DFT results

Within PBEsol, CsNaSb (I4/mmm) is found to have a bulk modulus of 14 GPa.

Within PBEsol, MgBe₇C₄ (P4̄3m) is found to have a bulk modulus of 183 GPa.

Within r2SCAN+D3(BJ), Sb₂TeSe₄ (C2/m) is found to have a bulk modulus of 12 GPa.

Within PBEsol, MoGaO₃ (C2/c) (remark: not the ground state) is found to have a bulk modulus of 155 GPa.

Within PET-OMat-S (machine-learned potential), Ti₃Ni₂ (P4/mmm) is found to have a bulk modulus of 138 GPa.

Ga₂Se₂Te (I4₁md) was studied in PBEsol, where its bulk modulus equals 23 GPa.

Within MACE-MPA-0+D3(BJ) (machine-learned potential), LuSc₃H₄O₄Se₄ (Cm) is found to have a bulk modulus of 74 GPa.

Within PBEsol, Sr₃AsBi (Pmmn) is found to have a bulk modulus of 34 GPa.

Within PBEsol, Hf₂ZrC₂N (P3̄m1) is found to have a bulk modulus of 253 GPa.

KLiTlSb (R3m) was studied in PET-OMAD-S (machine-learned potential), where its bulk modulus equals 19 GPa.

Within SevenNet-l3i5 (machine-learned potential), V₂CrPd (Ama2) is found to have a bulk modulus of 202 GPa.

Within PBEsol, NaBeP (P-6m2) is found to have a bulk modulus of 53 GPa.

Within PET-OMat-S (machine-learned potential), Ni6Zn2Ge (P-62m) is found to have a bulk modulus of 166 GPa.

Within PET-OMat-S (machine-learned potential), Ga₃PAs₂ (Pm) is found to have a bulk modulus of 64 GPa.

SrScCuTe₃ (Cmcm) was studied in PBEsol, where its bulk modulus equals 46 GPa.

RuCoNi (C2/m) was studied in PBEsol, where its bulk modulus equals 259 GPa.